Computed values

formula; symmetry; functional; result
KSrCd4; Imm2; DFT (r2SCAN); heat of formation -0.22 eV per atom
trigonal FeIn2O4(OH); P3m1; r2SCAN+rVV10; calculated electronic band gap 1.32 eV
Cs4HfTe4; P-43m; r2SCAN+rVV10; heat of formation -1.22 eV per atom
monoclinic iron(III) antimonate; P2_1/c; r2SCAN+rVV10; mean atomic volume 11.0 Å³/atom
orthorhombic NbNi3Zn2As3; Imm2; DFT (r2SCAN); total magnetic moment per atom 0.00 Bohr magnetons per atom
tetragonal LiVN2F4; I-4; DFT (r2SCAN); heat of formation -2.32 eV per atom
orthorhombic Ca2CO4; Pnma; hybrid DFT (HSE06); "calculated direct gap E_g^dir 7.12 eV; crystal density 3.53 g/cm³; energy relative to competing phases 104 meV atom⁻¹"
Lu3Ni2TaO9; Cc; r2SCAN+U; "crystal density 8.62 g/cm³; energy relative to competing phases 77 meV atom⁻¹"